Computed values

Q: What does r2SCAN+U give for CoFe2RuO6 (space group R3) (remark: the magnetic order is undecided)?
A: The largest site-resolved magnetic moment is 3.87 μ_B and the saturation magnetic polarisation J$_{s}$ is 0.11 T.

Q: What does r2SCAN+U give for MnTeO$_{4}$ (space group I4$_{1}$md, No. 109) (remark: the magnetic order is undecided)?
A: The largest site-resolved magnetic moment is 3.86 μ_B, the saturation magnetic polarisation J$_{s}$ is 0.76 T, the abs((N_↑ − N_↓)/(N_↑ + N_↓)) at E$_{F}$ is 41 % and the E(lowest non-FM order) − E(FM) is 3.7 meV per magnetic atom.

Q: What does DFT-r2SCAN give for LiMnSi2O6 (space group C2/c)?
A: The largest site-resolved magnetic moment is 3.23 μ_B, the saturation magnetic polarisation J$_{s}$ is 0.00 T and the E(lowest non-FM order) − E(FM) is -5.3 meV per magnetic atom.

Q: What does r2SCAN+U give for Li$_{2}$FeSiO$_{4}$ (space group Pc, No. 7)?
A: The largest site-resolved magnetic moment is 3.32 μ_B, the saturation magnetic polarisation J$_{s}$ is 0.00 T and the E(lowest non-FM order) − E(FM) is -3 meV per magnetic atom.